Simulation summary

Pb7Bi2 [P-31m], -1.6% biaxial strain in the (0001) plane by MVS -> theoretical band gap 0.00 eV